First-principles data

H_i in a-In-Ga-Zn-O (In:Ga:Zn = 5:1:3), electron chemical potential at the CBM, 24 sampled sites that can bind excess electrons
functional: DD-PBE0
remark: a learned potential made the glass
sites stable in the +1 charge state, as a share of all sites: 100 %

single H trapped at an O vacancy in amorphous In–Zn–O with an In:Zn cation ratio of 1:2, electron chemical potential at the CBM, 21 sampled sites that can bind excess electrons
functional: HSE06 (relaxed in HSE06)
remark: a learned potential made the glass; not checked against measurements
sites stable in the +1 charge state, as a share of all sites: 100 %

substitutional hydrogen on an oxygen site, H_O, in amorphous indium gallium zinc oxide (In:Ga:Zn = 1:2:1), electron chemical potential at the CBM, 24 sampled sites that can bind excess electrons
functional: HSE06
remark: a learned potential made the glass; not checked against measurements
sites stable in the +1 charge state, as a share of all sites: 96 %
sites stable in the -1 charge state, as a share of all sites: 4 %

H_i in a-In-Ga-Zn-O (In:Ga:Zn = 1:1:4), electron chemical potential at the CBM, 24 sampled sites that can bind excess electrons
functional: HSE06 (relaxed in HSE06)
remark: a learned potential made the glass
sites stable in the +1 charge state, as a share of all sites: 96 %
sites stable in the -1 charge state, as a share of all sites: 4 %

substitutional hydrogen on an oxygen site, H_O, in amorphous indium gallium zinc oxide (In:Ga:Zn = 5:1:6), electron chemical potential at the CBM, 20 sampled sites that can bind excess electrons
functional: HISS
remark: a learned potential made the glass; not checked against measurements
sites stable in the +1 charge state, as a share of all sites: 95 %
sites stable in the -1 charge state, as a share of all sites: 5 %

V_O containing one H in a-InGaZnO4, electron chemical potential at the CBM, 47 sampled sites that can bind excess electrons
functional: DD-PBE0
remark: a learned potential made the glass; not checked against measurements
sites stable in the +1 charge state, as a share of all sites: 94 %
sites stable in the -1 charge state, as a share of all sites: 6 %

interstitial H in amorphous In-Zn oxide (In:Zn = 1:5), 24 sampled sites that can trap electrons, Fermi level at the conduction band minimum
functional: HSE06
remark: a learned potential made the glass
sites stable in the +1 charge state, as a share of all sites: 100 %

single H trapped at an O vacancy in amorphous Ga–Zn–O with an Ga:Zn cation ratio of 1:5, electron chemical potential at the CBM, 21 sampled sites that can bind excess electrons
functional: HISS
remark: a learned potential made the glass; not checked against measurements
sites stable in the +1 charge state, as a share of all sites: 95 %
sites stable in the -1 charge state, as a share of all sites: 5 %

H_i in a-In-Ga-Zn-O (In:Ga:Zn = 2:1:2), electron chemical potential at the CBM, 28 sampled sites that can bind excess electrons
functional: r2SCAN
remark: a learned potential made the glass
sites stable in the +1 charge state, as a share of all sites: 100 %

substitutional hydrogen on an oxygen site, H_O, in amorphous indium gallium zinc oxide (In:Ga:Zn = 3:1:1), electron chemical potential at the CBM, 20 sampled sites that can bind excess electrons
functional: r2SCAN
remark: a learned potential made the glass; not checked against measurements
sites stable in the +1 charge state, as a share of all sites: 100 %

an O vacancy holding one H in amorphous In-Zn oxide (In:Zn = 1:1), 12 sampled sites that can trap electrons, Fermi level at the conduction band minimum
functional: HSE06 (relaxed in HSE06)
remark: a learned potential made the glass; not checked against measurements
sites stable in the +1 charge state, as a share of all sites: 100 %

H at an interstitial site in amorphous In-Zn oxide (In:Zn = 1:3 at. ratio), electron chemical potential at the CBM, 28 sampled sites that can bind excess electrons
functional: HSE06 (relaxed in HSE06)
remark: a learned potential made the glass
sites stable in the +1 charge state, as a share of all sites: 100 %

single H trapped at an O vacancy in amorphous In–Ga–O with an In:Ga cation ratio of 1:1, electron chemical potential at the CBM, 21 sampled sites that can bind excess electrons
functional: HSE06 (relaxed in HSE06)
remark: a learned potential made the glass; not checked against measurements
sites stable in the +1 charge state, as a share of all sites: 95 %
sites stable in the -1 charge state, as a share of all sites: 5 %

H_i in a-In-Ga-Zn-O (In:Ga:Zn = 1:3:6), electron chemical potential at the CBM, 32 sampled sites that can bind excess electrons
functional: HISS
remark: a learned potential made the glass
sites stable in the +1 charge state, as a share of all sites: 69 %
sites stable in the -1 charge state, as a share of all sites: 31 %

substitutional hydrogen on an oxygen site, H_O, in amorphous indium gallium zinc oxide (In:Ga:Zn = 4:2:3), electron chemical potential at the CBM, 17 sampled sites that can bind excess electrons
functional: HISS
remark: a learned potential made the glass; not checked against measurements
sites stable in the +1 charge state, as a share of all sites: 100 %

substitutional hydrogen on an oxygen site, H_O, in amorphous indium gallium zinc oxide (In:Ga:Zn = 10:1:1), electron chemical potential at the CBM, 17 sampled sites that can bind excess electrons
functional: HSE06 (relaxed in HSE06)
remark: a learned potential made the glass; not checked against measurements
sites stable in the +1 charge state, as a share of all sites: 100 %